Calculated properties

| formula | symmetry | system | functional | remark | total magnetic moment per cell [μ_B] | maximum site-projected spin moment [μ_B] |
|---|---|---|---|---|---|---|
| tetragonal ordered InP0.25As0.25Sb0.5 | #121 | Sn_In defect, substituted fraction x = 1/16 | r²SCAN | doubtful | 0.250 | 0.034 |